## NbTi$_{3}$O$_{8}$ [Cm], N incorporated on the O sublattice (site 3 of 8), 1/24 substitution
SevenNet-0 (machine-learned potential) results
substitution energy: 2.63 eV

## PtCu$_{3}$ [Pm$\bar{3}$m], Mn incorporated on the Pt sublattice, 1/8 substitution
PET-OMat-S (machine-learned potential) results
substitution energy: 0.79 eV

## ScTiAl$_{6}$ [P4/mmm], Ga incorporated on the Al sublattice (next to 8 Al, 2 Sc and 2 Ti), 1/24 substitution
r2SCAN-L results
remark: doubtful: it includes the strain energy of another functional's geometry
substitution energy: 0.08 eV

## Mg$_{2}$TeCl$_{2}$ [R$\bar{3}$m], Sb incorporated on the Te sublattice, 1/7 substitution
rVV10 results
substitution energy: 1.58 eV

## InGaAsSb [P222$_{1}$], Se incorporated on the Sb sublattice, 1/8 substitution
HSE06 results
remark: doubtful: it includes the strain energy of another functional's geometry
substitution energy: -0.18 eV

## Hf$_{5}$Si$_{3}$ [P6$_{3}$/mcm], In incorporated on the Hf sublattice (15-fold site), 1/20 substitution
PET-OMat-S (machine-learned potential) results
substitution energy: 1.88 eV

## TaPtSe$_{2}$Te$_{2}$ [P$\bar{3}$m1], P incorporated on the Se sublattice, 1/8 substitution
r2SCAN results
remark: doubtful: it includes the strain energy of another functional's geometry
substitution energy: 0.57 eV

## LaRu$_{2}$AlO$_{6}$ [Pmn2$_{1}$], Y incorporated on the La sublattice, 1/4 substitution
r2SCAN results
substitution energy: -0.41 eV